Calculated properties

low-cristobalite SiO2(101) carrying 4.9 single (Q³) SiOH groups per 100 Å², reaction O-SiH(NMe2)(OH)* + H2O → O-SiH(OH)2* + HNMe2 (co-reactant's ligand exchange; following O-H* + SiH(NMe2)3 → O-SiH(NMe2)2* + HNMe2 and then O-SiH(NMe2)2* + H2O → O-SiH(NMe2)(OH)* + HNMe2; the grafted Si is bonded to one O of the surface), cell area 1.63 nm²; RPBE//r²SCAN+rVV10 (remark: not checked against measurements); adsorption energy E_ads of the reactant (negative = exothermic): -0.46 eV; ΔE from infinitely separated reactants to infinitely separated products: -0.31 eV; E_rxn at the preferred site among those considered (non-interacting reactants to non-interacting products): -0.69 eV
clean (110) face of In0.5Ga0.5As, reaction AsH3(g) → AsH2* + H* (dissociative adsorption; AsH2 goes to the Ga atom and H to the As atom) at two bonded surface atoms (bare Ga and bare As), 1.46 nm² supercell; r²SCAN+rVV10 (remark: not checked against measurements; one random arrangement of the alloy); E_ads before reaction (negative = bound): -0.61 eV; E_rxn (product vs. separated reactants): -0.23 eV; E_rxn at the most stable site found (product vs. separated reactants): -0.71 eV
clean (10-10) face of GaN, reaction SiH4(g) → SiH3* + H* (dissociative adsorption; SiH3 goes to the N atom and H to the Ga atom) at two top atoms that face each other across a trough (bare Ga and bare N), 1.32 nm² supercell; rev-vdW-DF2//r²SCAN+rVV10 (remark: not checked against measurements); E_ads before reaction (negative = bound): -0.41 eV; E_rxn (product vs. separated reactants): -1.61 eV
alpha-AlF3 (01-12), 6-fold coordinated site, ligand transfer F* + AlCl(CH3)2 → Cl* + AlF(CH3)2, which hands Cl to a top Al atom (originally bonded to 6 F; already with 2 Cl in place of as many F), 1.92 nm² supercell; r²SCAN+rVV10 (remark: not checked against measurements); E_ads before reaction (negative = bound): -2.28 eV
Si0.5Ge0.5(100)-(2×1), with one F on each dimer atom, etch step F2(g) → F (on a further Ge and a further Si) + F (on the site's neighbour Si), with the surface's Ge-Si parted (the first reaction of F2 near the Ge-Si back bond of (*Ge)(*Si)(*SiF)GeF), at a site with one Ge that starts bonded to F at 1.75, Si at 2.40, Si at 2.47 and Ge at 2.44 Å, 1.22 nm² cell; r²SCAN+rVV10 (remark: not checked against measurements; one random arrangement of the alloy); adsorption energy E_ads before reaction (negative = exothermic): -0.23 eV; energy of reaction (infinitely separated reactants to product): -6.71 eV
hydroxylated bixbyite In2O3(111), with 3.4 bridging OH per nm², reaction O-InMe2* + H2O2 → O-InMe(OMe)* + H2O (oxidant's insertion; following O-H* + InMe3 → O-InMe2* + CH4; the grafted In is bonded to one O and one OH of the surface), 1.78 nm² cell; r²SCAN+rVV10 (remark: not checked against measurements); E_ads before reaction (negative = bound): -1.50 eV; energy change from the separated reactants to the separated products, at the energetically preferred site found: -3.32 eV
Si(100)-(2×1):H (one H per dimer atom), reaction Si-H* + AlMe3 → Si-Me* + AlHMe2 (ligand's swap with surface hydrogen), cell area 1.18 nm²; RPBE//r²SCAN+rVV10 (remark: not checked against measurements); adsorption energy E_ads of the reactant (negative = exothermic): 0.22 eV; ΔE from infinitely separated reactants to infinitely separated products: 0.15 eV; E_rxn at the preferred site among those considered (non-interacting reactants to non-interacting products): 0.10 eV; net energy change for adsorption plus surface reaction, starting from separated reactants and excluding product desorption: 0.55 eV; energy cost of releasing the product molecule from the surface into the gas phase: -0.40 eV
Ge(110), with one H on each top Ge atom, etch step (*Ge)(*GeH)2Ge(CH3) + HF(g) → (*Ge)(*GeH)GeF(CH3) + *GeH2 (HF breaking the Ge-Ge chain bond), 1.36 nm² cell; HSE06-D3(BJ)//r²SCAN+rVV10 with a ωB97M-V cluster correction (remark: not checked against measurements); adsorption energy E_ads before reaction (negative = exothermic): -0.16 eV; energy of reaction (infinitely separated reactants to product): 0.73 eV
otherwise H-terminated Ge(001)-(2×1), reaction GeCl4(g) → GeCl3* + Cl* (dissociative adsorption; GeCl3 goes to the Sn atom and Cl to the Ge atom) at neighbouring atoms of two dimers in one row (bare Ge and bare Sn), 2.56 nm² supercell; r²SCAN+rVV10 (remark: not checked against measurements); E_ads before reaction (negative = bound): -0.48 eV; E_rxn (product vs. separated reactants): -2.40 eV
clean InAs(111)B-(2×2) surface, reaction PH2C(CH3)3(g) → PHC(CH3)3* + H* (dissociative adsorption) at two atoms of one trimer (bare As and bare As), 1.92 nm² supercell; RPBE//r²SCAN+rVV10 (remark: not checked against measurements); E_ads before reaction (negative = bound): 0.23 eV; E_rxn (product vs. separated reactants): 0.56 eV
a-Si3N4 with 4.3 NH2/nm² and 4.3 NH/nm², etch step (*N)2(*NH)Si(NH2) + H2O(g) → (*N)2(*NH)Si(OH) + NH3(g) (H2O replacing NH2), at the Si atom initially coordinated to four N atoms at 1.71, 1.71, 1.81 and 1.85 Å, breaking the 1.71 Å bond, 1.16 nm² supercell; RPBE//r²SCAN+rVV10 (remark: not checked against measurements; one patch of a glass that a learned potential made; one site of one small amorphous model; the surface is metastable, as it has a lower form); adsorption energy E_ads before reaction (negative = exothermic): -0.23 eV
hydroxylated m-ZrO2(-111) surface with 4.5 nm⁻² of bridging OH, reaction O-Zr(OMe)3* + H2O → O-Zr(OH)(OMe)2* + MeOH (co-reactant's ligand exchange; following O-H* + Zr(OMe)4 → O-Zr(OMe)3* + MeOH; the grafted Zr is bonded to two O of the surface), cell area 1.33 nm²; r²SCAN+rVV10 (remark: not checked against measurements); adsorption energy E_ads of the reactant (negative = exothermic): -1.15 eV; ΔE from infinitely separated reactants to infinitely separated products: 0.14 eV; E_rxn at the preferred site among those considered (non-interacting reactants to non-interacting products): 0.09 eV; net energy change for adsorption plus surface reaction, starting from separated reactants and excluding product desorption: -0.60 eV; energy cost of releasing the product molecule from the surface into the gas phase: 0.74 eV
bare monoclinic HfO2(-111), reaction NH3 → NH2* + H* (dissociative adsorption), 1.31 nm² cell; rev-vdW-DF2//r²SCAN+rVV10 (remark: not checked against measurements); adsorption energy E_ads of the reactant (negative = exothermic): -1.32 eV; energy change on forming the product from the separated reactants: -0.66 eV; reaction energy from infinitely separated reactants to the product, best site found: -1.12 eV
bare GaSb(110), etch step CH2F2(g) → CH2F (on 1 Sb) + F (on 1 Ga) (CH2F2 breaking its C-F bond), 1.58 nm² cell; RPBE//r²SCAN+rVV10 (remark: not checked against measurements); adsorption energy E_ads before reaction (negative = exothermic): 0.11 eV; energy of reaction (infinitely separated reactants to product): -0.28 eV
bare anatase TiO2(001), etch step *TiCl2 + HCl(g) → *TiCl2-Cl + H (on 1 O) (HCl splitting its H-Cl bond; once the site has reacted with 2 HCl), 1.28 nm² cell; RPBE//r²SCAN+rVV10 (remark: not checked against measurements; the reference surface relaxed to a lower form; the surface is metastable, as it has a lower form); E_ads before reaction (negative = bound): 0.14 eV; product energy with respect to the separated reactants: -0.14 eV